We ran r2SCAN meta-GGA on trigonal Au₂CuGa₂La in P3̄m1 and found that its calculated energy gap is 0.00 eV.
We ran r2SCAN+D3(BJ) on triclinic C₆H₁₄N₄O₄Te₂ in P1̄ (at 2 GPa) and found that its calculated energy gap is 1.66 eV.